bare Mo(110), C atom (bonded to H and 2 C, and to Mo of the surface; C-C 1.44 to 1.46 Å, C-surface Mo 2.46 Å) of intact adsorbed PhSH, coverage 0.89 per nm² by r2SCAN on r2SCAN+rVV10 geometries (remark: at best metastable, as a reacted form is lower) => Bader charge on C in the ground state -0.26 e, C Bader charge (core-hole state, incl. hole charge) -1.24 e, extra electrons in the adsorbate's Bader volumes with the core hole relative to the ground state (overestimate of charge transfer) 0.85
a-Al₂O₃ (7.2 F/nm²), C atom (bonded to 3 H and In, and to Al of the surface) of intact adsorbed InMe3, surface concentration Γ = 0.90 nm⁻² by r2SCAN on r2SCAN+rVV10 geometries (remark: one small patch, and a learned potential made the glass; the surface is metastable, as it has a lower form; at best metastable, as a reacted form is lower; a bond of the surface opens) => Bader charge on C in the ground state -0.72 e, C Bader charge (core-hole state, incl. hole charge) -1.38 e, extra electrons in the adsorbate's Bader volumes with the core hole relative to the ground state (overestimate of charge transfer) 0.14
clean NiSi(010) slab (Miller indices referred to the Pnma cell with b shortest), C atom (in C8H13Pt; bonded to 3 C and Pt) of reacted Pt(MeCp)Me3 (split into C8H13Pt (on Si) and CH3 (on Si)), surface concentration Γ = 0.89 nm⁻² by r2SCAN on r2SCAN+rVV10 geometries (remark: the thin slab distorts; the surface is metastable, as it has a lower form; other products may be lower; a charge-transfer final state, so the main line may lie higher) => C Bader charge (core-hole state, incl. hole charge) -1.21 e, extra electrons in the adsorbate's Bader volumes with the core hole relative to the ground state (overestimate of charge transfer) 0.66
α-cristobalite SiO₂(101) with 4.9 Q³ silanols/nm², C atom (in a molecule with no bond to the surface; bonded to 3 H and Si; one of 6 alike) of intact adsorbed SiMe3(NHSiMe3), surface concentration Γ = 0.61 nm⁻² by r2SCAN on r2SCAN+rVV10 geometries => Bader charge on C in the ground state -0.75 e, C Bader charge (core-hole state, incl. hole charge) -1.41 e, extra electrons in the adsorbate's Bader volumes with the core hole relative to the ground state (overestimate of charge transfer) 0.05, spread of initial-state C 1s binding-energy shifts over like sites (maximum minus minimum) 0.39 eV
gaseous 1-dimethylamino-2-methyl-2-propanol (Hdmamp), C atom (bonded to 3 H and N; one of 2 alike), one molecule in free space by r2SCAN on r2SCAN+rVV10 geometries => Bader charge on C in the ground state 0.46 e, C Bader charge (core-hole state, incl. hole charge) -0.72 e
clean C54-TiSi₂(001), C atom (bonded to 2 O and C, and to Si of the surface) of intact adsorbed EtCOOH, surface concentration Γ = 0.64 nm⁻² by r2SCAN on r2SCAN+rVV10 geometries (remark: the thin slab distorts; the surface is metastable, as it has a lower form; a bond of the surface opens) => Bader charge on C in the ground state 0.37 e, C Bader charge (core-hole state, incl. hole charge) -0.28 e, extra electrons in the adsorbate's Bader volumes with the core hole relative to the ground state (overestimate of charge transfer) 0.49
Cl-terminated Si(100)-(2×1) (one Cl per dimer atom), C atom (in C2H4O; bonded to H, O and C, and to Si of the surface) of reacted MeCHO (inserted into a surface Si-Si bond), surface concentration Γ = 0.85 nm⁻² by r2SCAN on r2SCAN+rVV10 geometries (remark: other products may be lower) => Bader charge on C in the ground state -0.20 e, C Bader charge (core-hole state, incl. hole charge) -0.86 e, extra electrons in the adsorbate's Bader volumes with the core hole relative to the ground state (overestimate of charge transfer) 0.39
4H-SiC (P63mc), B on Si's site next to interstitial C, 4H polytype, charge -1, on the Si site with 4 C at 1.88 to 1.89 Å, atom: C with 1 B at 1.48 Å and 2 C at 1.60 Å, part of the defect by DFT (r2SCAN) => ground-state Bader charge of C -1.10 e
Si0.5Ge0.5(100)-(2×1), with one H on each dimer atom, C atom (in C5H3F6O2; bonded to 3 F and C; one of 2 alike) of reacted hexafluoroacetylacetone (enol) (turned into C5H3F6O2 (with H from the slab, on Si)), coverage 0.82 per nm² by r2SCAN on r2SCAN+rVV10 geometries (remark: one random arrangement of the alloy; other products may be lower) => Bader charge on C in the ground state 1.86 e, C Bader charge (core-hole state, incl. hole charge) 0.84 e, extra electrons in the adsorbate's Bader volumes with the core hole relative to the ground state (overestimate of charge transfer) 0.08, spread of initial-state C 1s binding-energy shifts over like sites (maximum minus minimum) 0.16 eV
(001)-oriented anatase TiO₂ after surface hydroxylation (4.7 × 10¹⁴ terminal OH groups/cm²), C atom (bonded to 3 H and C; 2.2 Å above the adsorbate-free surface's top heavy atom) of intact adsorbed iPrOH, surface concentration Γ = 0.78 nm⁻² by r2SCAN on r2SCAN+rVV10 geometries (remark: the real surface's full reconstruction is left out) => Bader charge on C in the ground state 0.00 e, C Bader charge (core-hole state, incl. hole charge) -1.11 e, extra electrons in the adsorbate's Bader volumes with the core hole relative to the ground state (overestimate of charge transfer) 0.09
bare W(110), C atom (in C8H22MoN4; bonded to 2 H and N, and to W of the surface) of reacted Mo(NMe2)4 (split into C8H22MoN4 (on W) and 2 × H (on W)), coverage 0.88 per nm² by r2SCAN on r2SCAN+rVV10 geometries (remark: other products may be lower) => Bader charge on C in the ground state -0.01 e, C Bader charge (core-hole state, incl. hole charge) -0.83 e, extra electrons in the adsorbate's Bader volumes with the core hole relative to the ground state (overestimate of charge transfer) 0.81
bare TiN(100), C atom (bonded to H and 2 O) of intact adsorbed HCOOH, coverage 0.86 per nm² by r2SCAN on r2SCAN+rVV10 geometries (remark: at best metastable, as a reacted form is lower) => Bader charge on C in the ground state 1.63 e, C Bader charge (core-hole state, incl. hole charge) 0.34 e, extra electrons in the adsorbate's Bader volumes with the core hole relative to the ground state (overestimate of charge transfer) 1.09